1. La₂Ir₉Al₁₆ (Immm, No. 71): r²SCAN ε″ (interband, 0.5 eV) 47, ε″ (interband, 0.75 eV) 29, ε″ (interband, 1 eV) 29, ε″ (interband, 1.25 eV) 25, ε″ (interband, 1.5 eV) 20, ε″ (interband, 2 eV) 16